## InGaZnO4 in the amorphous phase, O atom (bonded to 2 In and 2 Ga; 3.27 Å from the defect) at an O vacancy (charge 0; the missing O was bonded to 1 In, 1 Ga and 2 Zn; nearest metals Ga at 1.5 Å, Zn at 1.7 Å, In at 2.3 Å, Zn at 2.6 Å and Zn at 3.3 Å)
HSE06 on r2SCAN geometries results
remark: such values missed their lab check; a learned potential made the glass
quadrupole coupling C_Q of ¹⁷O: 3.63 MHz